First-principles data

C₂H₇NO binding to [Au(H₂O)₄]³⁺ in water (giving [Au(C₂H₈NO)(OH)(H₂O)₂]³⁺ + H₂O), ligand, in any protonation state: ethanolamine by r2SCAN-D4/SMD//B3LYP-D4 with no outer waters (remark: the same calculation in ωB97M-V/SMD missed its lab check; the method's mean absolute error on like measurements is 8.8 log units; a structure keeps a stray imaginary mode) → binding constant expressed as log10 K at 25 °C 30.5
aqueous-phase complex formation equilibrium [Au(H₂O)₄]³⁺ + C₂H₂N₃⁻ ⇄ [Au(C₂H₃N₃)(OH)(H₂O)₂]²⁺ + H₂O, ligand, in any protonation state: 1,2,4-triazole by ωB97M-V/SMD//B3LYP-D4 with 12 explicit outer waters plus a DLPNO-CCSD(T) correction found without them (remark: the same calculation in ωB97M-V/SMD missed its lab check; the method's mean absolute error on like measurements is 2.3 log units) → binding constant expressed as log10 K at 25 °C 23.8